1. NbW2C3 in P-6m2: isotropic Eliashberg theory in r²SCAN superconducting temperature by isotropic Eliashberg theory in r2SCAN 2.6 K
2. cubic HgNa in Pm-3m, cubic: r²SCAN+rVV10 formation energy -0.23 eV per atom; vs measured: HgNa (Cmcm): formation enthalpy = -42.6 kJ/mol (298 K)
3. rhombohedral Ta₂Au₃Cu₃Te₈ in R3m, rhombohedral, temperature: 300: r²SCAN lattice thermal conductivity in its best direction at 300 K by the Boltzmann equation in r2SCAN 1.84 W/(m K), mean lattice thermal conductivity with one isotope of each element at 300 K by the Boltzmann equation in r2SCAN 1.84 W/(m K), share of the heat-carrying phonons' scattering that is by four-phonon collisions at 300 K by the Boltzmann equation in r2SCAN 9.4 %, free path beyond which half of the heat is carried at 300 K by the Boltzmann equation in r2SCAN 93.7 nm, lattice thermal conductivity along a at 300 K by the Boltzmann equation in r2SCAN 1.84 W/(m K), lattice thermal conductivity along b at 300 K by the Boltzmann equation in r2SCAN 1.84 W/(m K)
4. rhombohedral GaBi₂AsTe₆ in R-3, rhombohedral: AMSET without the carriers' screening of phonons (r²SCAN's bands fitted to HSE06's, with spin-orbit coupling) rate at which polar phonons scatter holes in the pure crystal at 900 K 166.0 per ps
5. SiO2 in C2/c, temperature: 600: Boltzmann equation in PET-MAD, on a structure that the potential relaxed and DFT didn't share of the lattice thermal conductivity that is tunnelling between modes at 600 K by the Boltzmann equation in a learned potential 26.00 %, share of the heat-carrying phonons' scattering that is by four-phonon collisions at 600 K by the Boltzmann equation in a learned potential 27.0 %, free path beyond which half of the heat is carried at 600 K by the Boltzmann equation in a learned potential 2.9 nm, lattice thermal conductivity along a at 600 K by the Boltzmann equation in a learned potential 3.49 W/(m K), lattice thermal conductivity along b at 600 K by the Boltzmann equation in a learned potential 2.23 W/(m K), lattice thermal conductivity along c at 600 K by the Boltzmann equation in a learned potential 3.83 W/(m K)
6. trigonal Nb₃Mn₂CaO₉ in P3c1, trigonal: r²SCAN magnetic moment 0.47 μB per atom
7. tetragonal ZnB₂Se₄ in I-42m, tetragonal: G0W0 with spin-orbit coupling theoretical band gap 2.30 eV
8. AgCdZn2 in Pmn21: r²SCAN volume 16.6 Å³ per atom
9. Ca4HfN4 in P-1: G0W0@r²SCAN electrons' onset of fast impact ionisation by G0W0 6.6 eV, theoretical band gap by G0W0, as the ionisation rates use it 2.32 eV, holes' onset of fast impact ionisation by G0W0 11.9 eV, lifetime of electrons 15 eV above the conduction bottom by G0W0 0.50 fs
10. orthorhombic Pd₆PH₃ in Pmma, orthorhombic: r²SCAN volume 11.2 Å³ per atom
11. orthorhombic Re₄W₃Al₄NaO₂₇ in Pmc2₁, orthorhombic, (010) surface plane: r²SCAN (remark: perhaps lowered by a distortion) surface energy 1.05 J/m²
12. rhombohedral GaSiSe in R-3m, rhombohedral, temperature: 300: r²SCAN+rVV10 lattice thermal conductivity along c at 300 K by the Boltzmann equation in r2SCAN 2.14 W/(m K)